Crystal; System; Method; Remark; Quadrupole coupling C_Q of ¹⁷O [MHz]; Field-gradient asymmetry η
amorphous InGaZnO4 of low density (4.75 g/cm³); "O atom (bonded to 2 Ga and 1 Zn; 2.79 Å from the defect) at an O vacancy holding one H (charge -1; as H on metal; the missing O was bonded to 1 In, 1 Ga and 1 Zn; nearest metals Zn at 1.6 Å, Ga at 2.0 Å, In at 2.5 Å, Ga at 3.2 Å and Zn at 3.7 Å)"; DFT (r2SCAN); "such values missed their lab check; a learned potential made the glass; metals trap two of the electrons, and in HSE06 such forms are almost never as stable as charge +1"; 4.88; 0.59